First-principles data

r2SCAN gives cubic Mn4FeRu3Ni4Sn4 (space group No. 215) a magnetization M of 1.26 μB/atom.
PBEsol predicts that Ca3Fe2O4Cl2 (space group I4/mmm) has a mean density of states in a window of roughly ±0.4 eV centred on EF of 0.348 states/eV per atom, a spin polarisation near the Fermi level of -57.97 % and a largest local spin magnetic moment μ_spin of 2.734 Bohr magnetons.